Computed values

Within PBEsol + Boltzmann transport with a constant relaxation time, BaRh2Si2 [P2_1/c, monoclinic] (r2SCAN-optimized geometry with lattice parameters b < c < a) (remark: the same calculation in r2SCAN missed its lab check on Hall coefficients for a constant mean free path; the mean Hall coefficient's sign depends on the scattering that is assumed; so anisotropic that a polycrystal's value can lie far from the mean) is found to have an ordinary RH at 295 K (low-field limit, directional average, negative if electron-like) of -1.39 ×10⁻¹⁰ m³/C. Within HSE06 ΔSCF on r2SCAN geometries, an O atom (neighbours Zn at 1.87 Å (which has 4 O), Zn at 1.93 Å (5 O), Ga at 1.95 Å (5 O); 2.6 Å from the defect) at interstitial H (charge -1; as H on metal; nearest metals Ga at 1.8 Å, In at 1.9 Å, Ga at 2.7 Å, Zn at 3.0 Å and In at 3.1 Å) in a-InGaZnO4 (remark: not checked against measurements; a learned potential made the glass; usually not the lowest form at this charge; without the cell's charged background, about 0.2 eV higher per unit of positive charge) is found to have a ΔBE(O 1s) relative to the O mean in the defect-free film of -0.59 eV. HCOOH* → CHOH* + O* on Mo(110) precovered with 5.3 Br/nm² (slab area 1.12 × 10⁻¹⁴ cm² per cell) was studied in rev-vdW-DF2 (remark: this method missed its lab check on clean surfaces' barriers; the barrier may be too high, as the path starts above the reactants' lowest state; any barrier to entering the layer is left out), where its ETS − E(gas-phase reactant) equals -0.68 eV. Within HSE06 on r2SCAN geometries, an O atom (neighbours Ga at 1.87 Å (which has 3 O), Ga at 1.88 Å (4 O), In at 2.21 Å (6 O); 2.9 Å from the defect) at an O vacancy (charge +1; the missing O was bonded to 3 In and 1 Ga; nearest metals Ga at 1.8 Å, In at 2.3 Å, In at 2.6 Å, In at 2.7 Å and Ga at 3.6 Å) in amorphous indium gallium oxide with an atomic In:Ga ratio of 1:1 (remark: not checked against measurements; a learned potential made the glass; this form is never the stable one in HSE06) is found to have an isotropic component of the ¹⁷O hyperfine tensor of -61.1 MHz, a ¹⁷O hyperfine principal value (smallest in magnitude) of -50.0 MHz, a ¹⁷O hyperfine principal value (intermediate in magnitude) of -50.2 MHz and a largest-magnitude principal value of the ¹⁷O hyperfine tensor of -83.0 MHz. SiClCH3* → CH3* + SiCl* on Si-terminated CoSi2(111) was studied in harmonic transition-state theory on optB88-vdW//rev-vdW-DF2 (remark: the same calculation in rev-vdW-DF2 missed its lab check on barriers), where its log10(k1/s⁻¹), forward step, T = 200 °C equals -2.0, its log10(k1/s⁻¹), forward step, T = 300 °C equals 0.6, its log10(k1/s⁻¹), forward step, T = 400 °C equals 2.4 and its log10 of the reverse rate constant in s⁻¹ at 300 °C, per site at unit coverages equals 3.2. The reaction Si-H* + Ru(EtCp)(dmpd) → Si-Ru(dmpd)* + EtCpH (with further changes of bonds; Ru(EtCp)(dmpd) = (2,4-dimethylpentadienyl)(ethylcyclopentadienyl)ruthenium) on Si(100)-(2×1), with one H on each dimer atom (1.18 nm² cell) was studied in HSE06-D3(BJ)//r2SCAN+rVV10 (remark: r2SCAN+rVV10 missed its lab check on barriers; a lower path may exist; crowded by its periodic images; the saddle covers only part of the step), where its barrier height measured from the adsorbed state equals 1.77 eV. the Σ13 (431)[-111] symmetric tilt grain boundary in CsCl-type RuAl was studied in RPBE (remark: not checked against measurements), where its interfacial work of separation equals 3.11 J m⁻². Within HSE06 (relaxed in HSE06), interstitial H in amorphous In-Ga-Zn oxide (In:Ga:Zn = 1:1:4) (remark: a learned potential made the glass; the activation energy is too high, to judge by measurements) is found to have a spread (σ) between samples of the long-range migration energy barrier from the most stable site, charge +1 of 0.13 eV. CaPd5 [P6/mmm] (averaged over orientations, single crystal with fully diffuse surfaces) was studied in PBEsol + a Boltzmann size-effect model (remark: not checked against measurements; its bulk resistivity comes from a calculation that missed its lab check), where its 295 K resistivity of a square nanowire, 5 nm × 5 nm cross-section equals 38.0 μΩ cm, its 295 K resistivity of a square nanowire, 10 nm × 10 nm cross-section equals 27.6 μΩ cm, its 295 K resistivity of a square nanowire, 20 nm × 20 nm cross-section equals 22.4 μΩ cm and its 295 K resistivity of a square nanowire, 50 nm × 50 nm cross-section equals 19.4 μΩ cm. Within HSE06 (partly with r2SCAN force constants) + T-matrix and Boltzmann transport, Sc_C in 4H-SiC (4H polytype, hexagonal C site, charge state +1, Sc relaxed off-center, resembling a vacancy-interstitial pair, free-carrier scattering neglected, defect concentration 1×10²⁰ cm⁻³) (remark: the same calculation in r2SCAN missed its lab check on dopants that give free carriers; the defect's scattering is probably a little low; from a small supercell, whose images affect the defect strongly) is found to have an avg. phonon-defect scattering rate (ΔIFC only, f = 2 THz) of 0.31 ns⁻¹, an avg. phonon-defect scattering rate (ΔIFC only, f = 3 THz) of 1.7 ns⁻¹, an avg. phonon-defect scattering rate (ΔIFC only, f = 4 THz) of 6.7 ns⁻¹, an avg. phonon-defect scattering rate (ΔIFC only, f = 6 THz) of 81 ns⁻¹, an avg. phonon-defect scattering rate (ΔIFC only, f = 8 THz) of 230 ns⁻¹ and an avg. phonon-defect scattering rate (ΔIFC only, f = 12 THz) of 220 ns⁻¹. The etch step (*O)2Si(OH)2 + H2O(g) + NH3(g) → (*O)Si(OH)3 + *OH + NH3(g) (H2O breaking the Si-O back bond, with NH3 as the proton's relay; once the site has reacted with 1 H2O) on α-cristobalite SiO2(101) surface with 4.9 single silanols/nm² (simulation box with 1.63 nm² in-plane area) was studied in HSE06-D3(BJ)//r2SCAN+rVV10 with a ωB97M-V cluster correction (remark: not checked against measurements), where its total adsorption energy of the two co-adsorbed reactants (negative for exothermic adsorption) equals -1.29 eV, its reaction energy from separated reactants to separated products equals -0.10 eV and its energy change on forming the adsorbed products from the separated reactants equals -0.78 eV. Within transition-state theory on ωB97M-V//PBE0-D3(BJ), the gas-phase reaction SnH3(NHMe) → SnH2 + MeNH2 (remark: not checked against measurements) is found to have a log10 of the HPL rate constant k∞ in s⁻¹ at 200 °C of -9.0, a log10 of the HPL rate constant k∞ in s⁻¹ at 300 °C of -5.1 and a log10 of the HPL rate constant k∞ in s⁻¹ at 400 °C of -2.4.